Crystal, Case, Theory, Remark, Result
Al₂SiO₅/GaN(0001) interface with a nearby oxygen vacancy, "depth 1.5 Å in a-Al₂SiO₅ from interface 2 (N-face GaN (000-1) against Al₂SiO₅), site coordinated by 2 Al and 1 Si", HSE06 hybrid DFT, one site in one model; one charge is only metastable; the defect moves or rebonds away from this site; its rebonding leaves an atom further out short of a bond; a lower structure may be missing; this method missed its lab check; includes rebonding, "optical (vertical) defect level for charge +1 → +2, referenced to the valence band edge of GaN 0.63 eV; total mass-weighted displacement, +2/+1 8.7 amu^½ Å"
Ga vacancy near the interface between HfO₂ and GaN(0001), "GaN side of interface 2, the N-face (000-1) of GaN facing HfO₂, 4.2 Å in, 4 N neighbours", HSE06 hybrid DFT, one site in one model; a metastable level; the defect moves or rebonds away from this site; includes a wider rearrangement of the stack; this method missed its lab check; includes rebonding, "optical (vertical) defect level for charge +3 → +2, referenced to the valence band edge of GaN 2.81 eV; structural relaxation energy after vertical charging, q = +3 to q = +2 1.16 eV; optical (vertical) defect level for charge +2 → +3, referenced to the valence band edge of GaN 0.10 eV; structural relaxation energy after vertical charging, q = +2 to q = +3 1.55 eV; total mass-weighted displacement, +3/+2 19.9 amu^½ Å"